Computed values

triclinic La4 S5 Se1 Te2 (P1) by r²SCAN => mean distance from Te to its nearest neighbour 2.836 Å
monoclinic La4 S5 Te3 (P2) by r²SCAN => mean distance from Te to its nearest neighbour 2.831 Å
monoclinic In1 La1 Se2 Te1 Zn1 (Pm) by HSE => mean distance from Te to its nearest neighbour 2.679 Å, mean distance from Se to its nearest neighbour 2.739 Å
monoclinic Cs2 K1 Rb1 Se4 Te2 (Cm) by HSE => mean distance from Te to its nearest neighbour 2.545 Å, mean distance from Se to its nearest neighbour 2.545 Å